Calculated properties

* the gas-phase protolysis RhCp(CO)2 + CH3C(O)OH → Rh(CH3C(O)O)(CO)2 + CpH: ωB97X-D3(BJ) Rh-O distance (new bond, first product) 2.09 Å, BO_Mayer(Rh–O) of the new bond in product 1 0.86, Hirshfeld charge of Rh in the first product 0.27 e, d(H–C) of the new bond in the second product 1.11 Å, H–C Mayer bond order in the second product (new bond) 0.92